First-principles data

compound, system, functional, remark, result
the Si-terminated fluorite CoSi2(111) / 4 atomic planes of hcp Ru(0001) / Si-terminated fluorite CoSi2(111) junction, "listed from the bottom up, matched at 7:13:7 surface cells, strained by up to 1.3%, each crystal's close-packed rows turned from the last one's by 5° then 5°, the two leads aligned", LAK + Landauer transport, the same calculation in r2SCAN missed its lab check on sharp joins of pure metals; an idealized interface, area-normalized resistance 2.87 fΩ m²; mean electron reflection probability 70.2 %; Landauer conductance per unit area 0.2447 ×10¹⁵ S/m²
fcc Cu(111) / D019 Al3Y(0001) junction, "bottom layer named first, 19:3 surface-cell coincidence, residual strain ≤ 0.5%, close-packed rows at 7° to those of the preceding crystal", PBEsol + Landauer transport, the same calculation in r2SCAN missed its lab check on sharp joins of pure metals; an idealized interface, area-normalized resistance 1.12 fΩ m²; 1 − T̄ for electrons incident from the lower Cu (T̄ = mean transmission probability) 63.8 %; R̄ (incident from the upper Al3Y) 26.6 %; Landauer conductance per unit area 0.4043 ×10¹⁵ S/m²
(20-21) symmetric tilt grain boundary about the [1-210] axis in hcp Ru, -, r2SCAN + Landauer transport, this method missed its lab check; may not be converged, area-normalized resistance 0.468 fΩ m²; mean electron reflection probability 41.3 %; Landauer conductance per unit area 0.8819 ×10¹⁵ S/m²
Σ67 (337)[1-10] symmetric tilt grain boundary in fcc Au, -, PBEsol + Landauer transport, the same calculation in r2SCAN missed its lab check; a lower structure may exist; may depend on the cell's size; the boundary changed form in its last relaxation, area-normalized resistance 0.114 fΩ m²; mean electron reflection probability 9.01 %; Landauer conductance per unit area 0.7924 ×10¹⁵ S/m²